First-principles data

orthorhombic CeTm2Co in Pnma, no. 62 was studied in r2SCAN, where its bulk modulus K equals 54 GPa. Within r2SCAN, rhombohedral Zn3Ge5Re4O6N10 in R3m, no. 160 is found to have a bulk modulus K of 250 GPa. Within r²SCAN+rVV10, orthorhombic Sr3Nd8Ni8Sb8Te3 in Imm2, no. 44 is found to have a bulk modulus K of 71 GPa. TaCoNi2 in Cmcm was studied in r2SCAN, where its bulk modulus K equals 224 GPa. Within r2SCAN, tetragonal CaAu2Ge2 in I4/mmm, no. 139 is found to have a bulk modulus K of 85 GPa. Within r²SCAN+rVV10, Y3Cu3Sb4 in I-43d is found to have a bulk modulus K of 86 GPa. hexagonal hafnium digermanide in P6222, no. 180 was studied in r²SCAN+rVV10, where its bulk modulus K equals 130 GPa. monoclinic BiZn7O3F13 in P21, no. 4 was studied in r²SCAN+rVV10, where its bulk modulus K equals 121 GPa.